Simulation summary

Compound	Space group	Case	Method	Remark	Conduction-band effective mass [m0]
AlGa2B2N5	R3m	-	vdW-DF3-opt2	-	0.43
Co4As4Te3Se	R3	on the lattice of Ir4As4Te3Se	GGA-PBEsol	doubtful: the gap is so narrow that the bands may be inverted	0.59
Ta2Mg2O7	C2/m	-	r²SCAN	-	1.81
C2F4	P2_1/c	at 2 GPa	rev-vdW-DF2	-	2.03
Li2MgF4	Cmmm	-	r²SCAN	-	0.67
Ti2LaKO6	Amm2	on the lattice of KLaZr2O6	SCAN	-	1.90
Zn2CaO3	P3m1	-	GGA-PBEsol	-	0.23
Bi2Hg3S2Cl8	C2/m	+1.6% biaxial strain in the (100) plane, other dimensions held	rev-vdW-DF2	-	1.41
CsLaSn2O6	P4/mmm	-0.5% uniaxial strain along [001]	r²SCAN	-	0.21
TlICl6	R-3m	-	GGA-PBEsol	-	0.55
Ga2ZnS4	P-3m1	at 8 GPa	r2SCAN+D3(BJ)	-	0.44
Cs2HI	P4/mbm	-0.5% biaxial strain in the (001) plane	GGA-PBEsol	-	0.60